Calculated properties

dititanium trioxide (Ti2O3) (space group Immm, no. 71)
functional: HSE
remark: doubtful: it relaxed to a cell whose proportions differ from the given one's by over 8%
average DOS within approximately ±0.4 eV of the Fermi level: 0.064 states/eV per atom

Ba4Nb3O12Sc (space group Im-3m, no. 229)
functional: HSE
average DOS within approximately ±0.4 eV of the Fermi level: 0.231 states/eV per atom

CLa4Ni3O7 (space group Immm, no. 71), distant dopant pair
functional: GGA-PBEsol
average DOS within approximately ±0.4 eV of the Fermi level: 0.432 states/eV per atom
spin polarisation in the vicinity of the Fermi level: -4.22 %
maximum atom-resolved spin moment: 0.148 μB

Cu3Ge2Sc3Si (space group P31m, no. 157), zinc on the copper site, 1-in-9 replacement
functional: r²SCAN
average DOS within approximately ±0.4 eV of the Fermi level: 0.241 states/eV per atom

Bi2Sn3As6 (space group Cm), In substituting for Sn (site 1 of 3), 1 in 9
functional: MS-PBEl
average DOS within approximately ±0.4 eV of the Fermi level: 0.283 states/eV per atom

Sc6PTe3Se2 (space group C2/m), neutral Te vacancy (site 1 of 2), 36-atom cell
functional: HSE
average DOS within approximately ±0.4 eV of the Fermi level: 0.378 states/eV per atom

BaPtZn (space group P63/mmc, no. 194)
functional: HSE
average DOS within approximately ±0.4 eV of the Fermi level: 0.358 states/eV per atom

Al4CN3Zr8 (space group P-3m1, no. 164), lead on the aluminum site (site 2 of 2), 1-in-12 replacement
functional: r2SCAN+SOC
average DOS within approximately ±0.4 eV of the Fermi level: 0.365 states/eV per atom